Q: What does optB88-vdW//r2SCAN+rVV10 give for bis(cyclopentadienyl)dimethylhafnium adsorbed on a full inhibitor layer of pyridine (bound by pyridine → C5H4N* + ½ H2; 4.7 per nm²), less one molecule per cell, on clean (110) facet of W (1.48 nm² surface unit cell) (remark: not checked against measurements)?
A: The adsorption energy of the intact molecule, negative when bound is -1.11 eV.

Q: What does HSE06-D3(BJ)//r2SCAN+rVV10 give for butanethiol adsorbed on amorphous SiO2 with 4.1 OH per nm² (1.45 nm² cell) (remark: not checked against measurements; one patch of a glass that a learned potential made; the slab has a lower form)?
A: The adsorption energy of the intact molecule, negative when bound is -1.03 eV.

Task: estimate the rev-vdW-DF2//r2SCAN+rVV10 result for trimethylaluminium adsorbed on TiN(111) with θ(O) = 1 at the next N sites and θ(H) = 1/3 on top of the O (0.93 nm² surface unit cell) (remark: not checked against measurements).
Answer: adsorption energy of the intact molecule, negative when bound -1.46 eV

Q: What does HSE06-D3(BJ)//r2SCAN+rVV10 give for tetrakis(tert-butoxo)hafnium adsorbed on a full inhibitor layer of ethanol (bound by EtOH + OH* → C2H5O* + H2O; 5.9 per nm²) on OH-terminated amorphous HfO<sub>2</sub> (6.7 OH nm⁻²) (1.19 nm² surface unit cell) (remark: not checked against measurements; crowded by its periodic images; one patch of a glass that a learned potential made)?
A: The adsorption energy of the intact molecule, negative when bound is -1.10 eV.

Task: estimate the rev-vdW-DF2//r2SCAN+rVV10 result for (2,4-dimethylpentadienyl)(ethylcyclopentadienyl)ruthenium adsorbed on clean (110) facet of Mo (1.12 nm² surface unit cell) (remark: this method missed its lab check on desorption; crowded by its periodic images; the adsorbed molecule has a nearly broken bond).
Answer: adsorption energy of the intact molecule, negative when bound -3.53 eV

Q: What does rev-vdW-DF2//r2SCAN+rVV10 give for tetraisopropoxohafnium adsorbed on a full inhibitor layer of butanethiol (bound by BuSH → C4H9S* + ½ H2; 5.7 per nm²) on bare Ru(0001) (1.57 nm² cell) (remark: not checked against measurements)?
A: The adsorption energy of the intact molecule, negative when bound is -0.72 eV.

Q: What does rev-vdW-DF2//r2SCAN+rVV10 give for HfCl4 adsorbed on a full inhibitor layer of 1-hexyne (bound by BuCCH → C6H9* + ½ H2; 6.1 per nm²) on clean (111) facet of Cu (1.48 nm² surface unit cell) (remark: not checked against measurements)?
A: The adsorption energy of the intact molecule, negative when bound is -0.28 eV.

Q: What does ωB97M-V//r2SCAN+rVV10 give for BCl3 adsorbed on OH-terminated amorphous Al<sub>2</sub>O<sub>3</sub> (7.2 OH nm⁻²) (1.11 nm² surface unit cell) (remark: not checked against measurements; includes a surface proton's move; one patch of a glass that a learned potential made; the slab has a lower form)?
A: The adsorption energy of the intact molecule, negative when bound is -1.98 eV.

Task: estimate the ωB97M-V//r2SCAN+rVV10 result for TiCl4 adsorbed on a full inhibitor layer of acetylacetone (enol) (bound by Hacac + NH2* → C5H7O2* + NH3; 3.4 per nm²) on amorphous Si<sub>3</sub>N<sub>4</sub> with 4.3×10¹⁴ cm⁻² NH<sub>2</sub> and 4.3×10¹⁴ cm⁻² NH (1.16 nm² surface unit cell) (remark: not checked against measurements; one patch of a glass that a learned potential made; the slab has a lower form).
Answer: adsorption energy of the intact molecule, negative when bound -1.01 eV

Q: What does RPBE//r2SCAN+rVV10 give for H2 adsorbed on clean (111) facet of Pt (1.07 nm² surface unit cell) (remark: not checked against measurements; its electronic state is in doubt)?
A: The adsorption energy of the intact molecule, negative when bound is 0.07 eV.